Calculated properties

## amorphous SiO2 film surface with an areal OH density of 4.1/nm², reaction O-H* + MoCl5 → O-MoCl4* + HCl at a full inhibitor layer of bis(dimethylamino)dimethylsilane (bound by SiMe2(NMe2)2 + H* → SiC4H12N* + C2H7N; 2.1 per nm²), 1.45 nm² periodic slab, gas held at 10 Pa
transition-state theory on rev-vdW-DF2//r²SCAN+rVV10 results
remark: not checked against measurements; one patch of a glass that a learned potential made; the slab has a lower form; with estimated vibrations
log10 of net reaction events per site per second at 250 °C, disregarding competing reactions: -5.0
log10 of net reaction events per site per second at 400 °C, disregarding competing reactions: -4.2
log10 of net reaction events per site per second at 550 °C, disregarding competing reactions: -3.6

## amorphous Al2O3 with 7.2 OH per nm², reaction [C6H4N3]* + Mo(CO)6 → [C6H4N3]Mo(CO)5* + CO at a full inhibitor layer of benzotriazole (bound by benzotriazole + OH* → C6H4N3* + H2O; 3.6 per nm²), 1.11 nm² cell, gas at 10 Pa
transition-state theory on r²SCAN+rVV10 results
remark: not checked against measurements; one patch of a glass that a learned potential made; the slab has a lower form; with estimated vibrations
log10 of net reaction events per site per second at 150 °C, disregarding competing reactions: -15.3
log10 of net reaction events per site per second at 250 °C, disregarding competing reactions: -12.4
log10 of net reaction events per site per second at 350 °C, disregarding competing reactions: -10.4

## clean TiN(100), reaction [C6H4N3]* + Ru(tmm)(CO)3 → [C6H4N3]Ru(tmm)(CO)2* + CO (Ru(tmm)(CO)3 = tricarbonyl(trimethylenemethane)ruthenium) at a full inhibitor layer of benzotriazole (bound by benzotriazole → C6H4N3* + ½ H2; 5.0 per nm²), less one molecule per cell,, 1.78 nm² periodic slab, gas held at 10 Pa
transition-state theory on r²SCAN+rVV10 results
remark: not checked against measurements; from a constrained structure, not a true saddle; the final products' energy is unknown; with estimated vibrations
log10 of net reaction events per site per second at 150 °C, disregarding competing reactions: -57.8
log10 of net reaction events per site per second at 250 °C, disregarding competing reactions: -47.2
log10 of net reaction events per site per second at 350 °C, disregarding competing reactions: -40.0

## clean Ru(0001), reaction HfI4 → HfI3* + I* at a full inhibitor layer of butanal (bound by butanal → C4H7O* + ½ H2; 3.8 per nm²), 1.57 nm² periodic slab, gas held at 10 Pa
transition-state theory on optB88-vdW//r²SCAN+rVV10 results
remark: not checked against measurements; from a constrained structure, not a true saddle; the inhibitors move aside, over an unknown barrier; the rate leaves out the wait in a deeper state, so may be far too fast; the top may be a constrained point on the way into the layer; with estimated vibrations
log10 of net reaction events per site per second at 150 °C, disregarding competing reactions: 3.0
log10 of net reaction events per site per second at 250 °C, disregarding competing reactions: 2.1
log10 of net reaction events per site per second at 350 °C, disregarding competing reactions: 1.4

## amorphous HfO2 film surface with an areal OH density of 6.7/nm², reaction O-H* + Hf(NMe2)4 → O-Hf(NMe2)3* + HNMe2 (Hf(NMe2)4 = tetrakis(dimethylamido)hafnium) at a full inhibitor layer of pivalic acid (bound by tBuCOOH + OH* → C5H9O2* + H2O; 3.3 per nm²), 1.19 nm² periodic slab, gas held at 10 Pa
transition-state theory on ωB97M-V//r²SCAN+rVV10 results
remark: not checked against measurements; a surface atom is drawn up, over an unknown barrier; an unconfirmed saddle; one patch of a glass that a learned potential made; with estimated vibrations
log10 of net reaction events per site per second at 150 °C, disregarding competing reactions: -29.0
log10 of net reaction events per site per second at 250 °C, disregarding competing reactions: -24.5
log10 of net reaction events per site per second at 350 °C, disregarding competing reactions: -21.4

## clean Cu(111), reaction C2H3O2* + NH3 → AcOH + NH2* at a full inhibitor layer of acetic acid (bound by AcOH → C2H3O2* + ½ H2; 6.7 per nm²), 1.48 nm² periodic slab, gas held at 10 Pa
transition-state theory on rev-vdW-DF2//r²SCAN+rVV10 results
remark: r2SCAN+rVV10 missed its lab check on layers' densities and losses; includes a rearrangement of the surface; other bonds change too
log10 of net reaction events per site per second at 150 °C, disregarding competing reactions: -4.9
log10 of net reaction events per site per second at 250 °C, disregarding competing reactions: -3.9
log10 of net reaction events per site per second at 350 °C, disregarding competing reactions: -3.1
log10 of net reaction events per site per second at 450 °C, disregarding competing reactions: -2.6

## Si3N4 (amorphous, 4.3 NH2/nm² and 4.3 NH/nm²) with the adsorbate from Mo(cht)(CO)3 → Mo(cht)(CO)2* + CO, reaction Mo(cht)(CO)2* + H2 → MoH(CO)2(cht·H)*, 1.16 nm² periodic slab, gas held at 10 Pa
transition-state theory on ωB97M-V//r²SCAN+rVV10 results
remark: not checked against measurements; a lower path may exist; its edge-sharing tetrahedra may be unusually reactive; one patch of a glass that a learned potential made; the product can fall back, so it assumes a further step that takes 1 s; the slab has a lower form
log10 of net reaction events per site per second at 150 °C, disregarding competing reactions: -15.0
log10 of net reaction events per site per second at 250 °C, disregarding competing reactions: -14.2
log10 of net reaction events per site per second at 350 °C, disregarding competing reactions: -13.7
log10 of net reaction events per site per second at 450 °C, disregarding competing reactions: -13.3

## clean W(110), reaction Hf(OiPr)4 → C12H27HfO4* + H* (by C-H scission; Hf(OiPr)4 = tetraisopropoxohafnium) at a full inhibitor layer of bis(dimethylamino)dimethylsilane (bound by SiMe2(NMe2)2 → SiC4H12N* + C2H6N*; 1.3 per nm²), 1.48 nm² periodic slab, gas held at 10 Pa
transition-state theory on r²SCAN+rVV10 results
remark: not checked against measurements; an unconfirmed saddle; assumes that the H is carried off; the inhibitors move aside, over an unknown barrier; with estimated vibrations
log10 of net reaction events per site per second at 150 °C, disregarding competing reactions: -10.0
log10 of net reaction events per site per second at 250 °C, disregarding competing reactions: -9.3
log10 of net reaction events per site per second at 350 °C, disregarding competing reactions: -8.8

## hydroxylated m-ZrO2(-111) with 4.5 × 10¹⁴ bridging OH/cm², reaction O-[C3H9Si]* + Zr(NMe2)4 → O-Zr(NMe2)3* + [C3H9Si]NMe2 (Zr(NMe2)4 = tetrakis(dimethylamido)zirconium) at a full inhibitor layer of (dimethylamino)trimethylsilane (bound by SiMe3(NMe2) + H* → SiC3H9* + C2H7N; 3.0 per nm²), 1.33 nm² periodic slab, gas held at 10 Pa
transition-state theory on optB88-vdW//r²SCAN+rVV10 results
remark: not checked against measurements; a higher saddle may lie on the way; from a constrained structure, not a true saddle; with estimated vibrations
log10 of net reaction events per site per second at 150 °C, disregarding competing reactions: -42.3
log10 of net reaction events per site per second at 250 °C, disregarding competing reactions: -35.8
log10 of net reaction events per site per second at 350 °C, disregarding competing reactions: -31.4

## amorphous Ta2O5 film surface with an areal OH density of 4.7/nm², reaction O-H* + Ru(acac)3 → O-Ru(acac)2* + Hacac (Ru(acac)3 = tris(acetylacetonato)ruthenium), 1.27 nm² periodic slab, gas held at 10 Pa
transition-state theory on rev-vdW-DF2//r²SCAN+rVV10 results
remark: this method missed its lab check on sticking probabilities; crowded by its periodic images; one patch of a glass that a learned potential made; the slab has a lower form
log10 of net reaction events per site per second at 150 °C, disregarding competing reactions: -5.8
log10 of net reaction events per site per second at 250 °C, disregarding competing reactions: -4.5
log10 of net reaction events per site per second at 350 °C, disregarding competing reactions: -4.4
log10 of net reaction events per site per second at 450 °C, disregarding competing reactions: -4.4